With LDA, we obtain for tetragonal NaFeAs (sodium iron arsenide) [P4/nmm, #129] (uniaxially strained by +2% along [001]) (remark: doubtful) a density of states within about 0.2 eV of the Fermi level of 0.516 states/eV per atom.
Calculations on cubic sodium tantalate (under biaxial strain of +2% in the (001) plane) with GW (G0W0@PBE) yield a calculated smallest direct gap of 4.243 eV. Measurements on unstrained NaTaO3 (orthorhombic perovskite, Pnma) find a band gap of 4.0 eV.
With PBEsol, we obtain for orthorhombic ordered In$_{0.5}$Al$_{0.5}$As$_{0.5}$Sb$_{0.5}$ [Pmm2, #25] a shear modulus (Hill average) of 27.15 GPa and a Young's modulus (Hill average) of 69.82 GPa.
With MACE-MPA-0 (machine-learned potential), we obtain for Li3TlTe3 [Pm-3m] a formation energy of -0.55 eV/atom.
Calculations on Ba2ZrSnO6 [P4/mmm] (+3.6% biaxial strain in the (110) plane, other dimensions held) with PBEsol (remark: doubtful) yield a hole mass (harmonic mean over directions) of 1.232 m_e.
With MACE-MPA-0 (machine-learned potential), we obtain for rhombohedral AgCrSeTe [R3m, #160] a volume of 28.8 Å³/atom.
Calculations on tetragonal YSc$_{2}$InN$_{4}$ [I$\bar{4}$m2, #119] with LDA yield a calculated band gap of 0.60 eV.
Calculations on Ti2MnFe [P4/mmm] with r2SCAN (remark: doubtful) yield a density of states within about 0.2 eV of the Fermi level of 0.564 states/eV per atom, a mean Fermi velocity of 3.870 10⁵ m/s, a spin polarisation near the Fermi level of -59.77 % and a largest spin moment on one atom of 1.481 μB.
With PBEsol, we obtain for trigonal ordered In$_{0.5}$Ga$_{0.5}$N [P3m1, #156] a volume of 13.4 Å³/atom.
With PBE+D3(BJ), we obtain for Sn7ZnO8 [Pmm2] (-1.5% biaxial strain in the (001) plane, other dimensions held) a hole mass (harmonic mean over directions) of 1.775 m_e, an energy relative to the unstrained cell of 4.649 meV/atom and a mean in-plane stress, positive in tension of -2.649 GPa.
Calculations on tetragonal In$_{3}$Na$_{5}$O$_{4}$ [I4/mmm, #139] with SevenNet-0 (machine-learned potential) yield a bulk modulus of 32 GPa.
Calculations on trigonal ordered AlTe$_{0.25}$Se$_{0.25}$S$_{0.5}$ [P3m1, #156] with PBE+D3(BJ) yield a formation energy of -0.64 eV/atom.
Calculations on cubic Y$_{3}$InN$_{4}$ [Pm$\bar{3}$m, #221] with LDA yield a volume of 13.7 Å³/atom.
Calculations on KLaTi2O6 [P4/mmm] with GW (G0W0@PBEsol) yield a calculated smallest direct gap of 3.651 eV.
Calculations on RbK₂Co₂O₄ [F222] with PBE+U yield a magnetic moment of 0.00 μB/atom.
Calculations on tetragonal ordered AgGa$_{0.5}$Al$_{0.5}$S$_{2}$ [I$\bar{4}$, #82] (under biaxial strain of +0.8% in the (001) plane) with PET-OMAD-S (machine-learned potential) yield a volume of 20.9 Å³/atom.
With PBEsol, we obtain for Mg2HgSeTe2 [P3m1] an elastic Debye temperature of 168.4 K.
Calculations on diamond cubic Si [Fd-3m] with LDA yield a Poisson's ratio (Hill average) of 0.224, a Vickers hardness (empirical estimate) of 9.891 GPa, a longitudinal speed of sound in a polycrystal of 8.788 km/s, a transverse speed of sound in a polycrystal of 5.242 km/s and an elastic Debye temperature of 641.1 K. Measurements on it find a Poisson's ratio of 0.22 (298 K), a microindentation hardness of 11.27 GPa, a longitudinal speed of sound of 9101 m/s, a transverse speed of sound of 5.32 km/s (298 K, quasi-isotropic) and a Debye temperature of 625 K (diamond, mean value).
With EAM (force field), we obtain for Fe2Ni [P-3m1] a volume of 11.4 Å³/atom.
Calculations on LiCuMnF6 [P42nm] with r2SCAN yield a largest spin moment on one atom of 3.770 μB.
With GFN1-xTB (tight binding), we obtain for anatase titanium dioxide (under biaxial strain of +2.4% in the (001) plane) an energy relative to the unstrained cell of 7.501 meV/atom and a mean in-plane stress, positive in tension of 4.844 GPa.
Calculations on anatase-type zirconia with rigid-ion Morse (force field) yield an energy relative to the P21/c structure of 43.11 meV/atom.
With PBEsol, we obtain for orthorhombic ordered In$_{0.5}$Ga$_{0.5}$P$_{0.25}$Sb$_{0.75}$ [Amm2, #38] (under biaxial strain of +0.8% in the (001) plane) an energy relative to the unstrained cell of 0.801 meV/atom and a mean in-plane stress, positive in tension of 0.576 GPa.
With PBEsol, we obtain for tetragonal Sr$_{3}$ScNbO$_{7}$ [I4mm, #107] a calculated smallest direct gap of 0.619 eV.